DFT results

HSE06@PBE run on PbSrSb4O12 (P-31m) finished: computed E_gap = 3.69 eV
rev-vdW-DF2 run on ordered Sn0.25Ge0.75Br2 (P-6m2), -1.5% (0001) biaxial strain finished: computed E_gap = 1.49 eV
HSE06@PBE run on MgCdZn2O4 (P3m1), P3m1 order with 20% unlike pairs finished: computed E_gap = 2.10 eV
AM05 run on hcp Rh (P63/mmc) (remark: doubtful) finished: average DOS within approximately ±0.2 eV of the Fermi level = 1.718 states/eV per atom
GGA-PBE run on La2CoPtSi2 (Pmmn) finished: largest atomic spin magnetic moment = 0.020 μ_B
vdW-DF-C09 run on PbSiSb2 (R3m) finished: average DOS within approximately ±0.2 eV of the Fermi level = 0.307 states/eV per atom, average Fermi velocity = 5.212 10⁵ m/s
PBE+D3(BJ) run on InTe (P-6m2) finished: total energy with respect to the C2/m structure = 3.27 meV per atom
GGA-PBEsol run on TlVCGe (R3m) finished: harmonic average of the effective mass of holes over crystal directions = 1.208 m_0
PET-MAD-S 1.6 (machine-learned potential) run on γ-CuBr (F-43m), uniaxial strain ε = +1.6% along [110] finished: total energy per atom referenced to zero strain = 0.560 meV per atom, stress along the uniaxial loading direction (positive for tension) = 0.513 GPa
PBE+D3(BJ) run on PbZn2I6 (R3m) finished: computed direct band gap = 2.087 eV
GFN1-xTB (tight binding) run on HfGeSi4N8 (Pm), +2.4% (001) biaxial strain finished: computed E_gap = 2.14 eV
RPBE run on SrCu2O3 (Cmmm), -2% (001) biaxial strain finished: average DOS within approximately ±0.2 eV of the Fermi level = 0.323 states/eV per atom, total energy per atom referenced to zero strain = 12.57 meV per atom, direction-averaged in-plane stress σ_ip (positive for tension) = -7.241 GPa